{"compound": "1L MoS2 covered by amorphous SiO2", "system": "S atom (bonded to 3 Mo at 2.38 to 2.40 Å; 2.2 Å from the defect's centre; 1.6 Å into the monolayer MoS2 from the interface) at an S vacancy with added 2 F (charge 0; 0.8 Å into the monolayer MoS2 from the interface) in a stack", "method": "r2SCAN ΔSCF on HSE06+D3(BJ) geometries", "remark": "atoms' shifts narrowly missed their lab check; one small model of the interface", "core-level S 2p binding-energy shift (relative to the mean line inside the monolayer MoS2 without the defect) [eV]": 0.06}
{"compound": "tungstenite (tungsten(IV) sulfide)", "space_group": "P63/mmc", "system": "chlorine substituting for sulfur next to niobium substituting for tungsten, 2H polytype, at the measured lattice, charge 0, atom: S with 2 W at 2.40 Å and 1 Nb at 2.44 Å, 2.4 Å from the defect", "method": "HSE06 ΔSCF on r2SCAN geometries", "remark": "such values missed their lab check, which had only other elements", "core-level S 2p binding-energy shift (relative to the perfect crystal) [eV]": -0.30}
{"compound": "2H-MoS2", "space_group": "P63/mmc", "system": "Ti on Mo's site next to interstitial H, 2H polytype, at the measured lattice, charge -1, atom: S with 1 H at 1.36 Å, 2 Mo at 2.38 Å and 1 Ti at 2.39 Å, 1.4 Å from the defect", "method": "r2SCAN ΔSCF", "remark": "such values missed their lab check, which had only other elements", "core-level S 2p binding-energy shift (relative to the perfect crystal) [eV]": 0.96, "initial-state part of the S 2p shift (relative to the perfect crystal) [eV]": 0.61, "final-state (screening) part of the S 2p shift (relative to the perfect crystal) [eV]": 0.35}
{"compound": "4H-carborundum", "space_group": "P63mc", "system": "sulfur substituting for carbon next to interstitial oxygen, 4H polytype, charge 0, on the C site with 4 Si at 1.89 Å, atom: S with 4 Si at 2.07 to 2.27 Å and 1 O at 2.29 Å, part of the defect", "method": "PBEsol ΔSCF on r2SCAN geometries", "remark": "such values missed their lab check, which had only other elements", "core-level S 2p binding-energy shift (relative to S on C's site at charge +2) [eV]": -1.57}
{"compound": "amorphous Al2O3 on monolayer MoS2", "system": "S atom (bonded to 1 O at 1.51 Å and 3 Mo at 2.36 to 2.40 Å; 1.5 Å from the defect's centre; 1.4 Å into the monolayer MoS2 from the interface) at an O dangling bond (backed by two Al) (charge +1; 0.1 Å into the amorphous Al2O3 from the interface) in a stack", "method": "r2SCAN ΔSCF on HSE06+D3(BJ) geometries", "remark": "atoms' shifts narrowly missed their lab check; one small model of the interface; includes a wider rearrangement of the stack; atoms move off their sites; the defect has rebonded away from its first site", "core-level S 2p binding-energy shift (relative to the same atom without the defect) [eV]": 2.79}
{"compound": "alpha-germanium", "system": "indium on a lattice site next to sulfur on a lattice site, at the measured lattice, charge +1, atom: S with 3 Ge at 2.46 to 2.47 Å and 1 In at 2.68 Å, part of the defect", "method": "r2SCAN ΔSCF", "remark": "such values missed their lab check, which had only other elements; one k-point can split like atoms by about 0.3 eV; less sure, as charge may have moved towards the hole", "core-level S 2p binding-energy shift (relative to S on Ge's site at charge 0) [eV]": 0.82, "final-state (screening) part of the S 2p shift (relative to S on Ge's site at charge 0) [eV]": -0.03}
{"compound": "monoclinic HfO2", "space_group": "P21/c", "system": "S on O's site next to Sr on Hf's site, charge 0, on the O site with 3 Hf at 2.04 to 2.14 Å, atom: S with 1 O at 1.68 Å, 5 Hf at 2.42 to 3.25 Å and 1 Sr at 2.72 Å, part of the defect", "method": "HSE06 ΔSCF on r2SCAN geometries", "remark": "such values missed their lab check, which had only other elements", "core-level S 2p binding-energy shift (relative to S on O's site at charge 0) [eV]": 2.88}